scalar-relativistic r2SCAN run on Lu + Hg system (two neutral atoms in free space), lowest electronic state found, spin-unrestricted finished: expectation value of the S² operator with the atoms 0.45 Å apart = 3.76, expectation value of the S² operator with the atoms 0.5 Å apart = 0.76, expectation value of the S² operator with the atoms 0.6 Å apart = 0.75, expectation value of the S² operator with the atoms 0.7 Å apart = 0.76, expectation value of the S² operator with the atoms 0.8 Å apart = 0.76, expectation value of the S² operator with the atoms 0.9 Å apart = 0.76